Formula	Space group	Case	Method	Result
Zr₂Nb₂C₃(001) surface	No. 12	-	r²SCAN	work function Φ 3.58 eV
chalcopyrite MgSiP₂	-	-	r²SCAN	heat of formation -0.53 eV atom⁻¹
CoCr₃Te₈	No. 12	-	r2SCAN+rVV10	calculated VBM–CBM gap 0.00 eV
V₅SiC₂	No. 71	-	r²SCAN	net magnetization 0.00 μ_B/atom
MgBe₂S₃	No. 9	-	evGW0	calculated VBM–CBM gap 5.10 eV
Ca₂ZrTiGe₂O₁₀	No. 2	-	r²SCAN	static dielectric constant for point-charge screening 20.2
CuIn₂PSe₂	No. 119	-	DD-r2SCANH with spin-orbit coupling	DD-r2SCANH minimum direct gap minus fundamental gap 0.00 eV
Ca₈La₈Co₇InNb₈O₄₈	No. 1	-	r2SCAN+U	heat of formation -3.04 eV atom⁻¹
AuScO₂	No. 194	-	DD-RSH-CAM with spin-orbit coupling	calculated smallest vertical gap relative to the band gap Eg, both from DD-RSH-CAM 0.00 eV
GdPtIn2	Cmcm	-	r²SCAN	K0 98 GPa
inverse perovskite Sr₃SnO(110) surface	-	-	r2SCAN+rVV10	γ_surf 0.85 J/m²
MgNi₂Si₂(114) surface	No. 139	NM calculation	r²SCAN	γ_surf 1.41 J/m²